DFT results

With DFT (PBEsol), we obtain for tetragonal Mn<sub>3</sub>Rh<sub>3</sub>Sn<sub>2</sub> [#99] (lattice fixed to that of Mn<sub>3</sub>Fe<sub>3</sub>Sn<sub>2</sub>) a net magnetic moment of 0.88 μB per atom.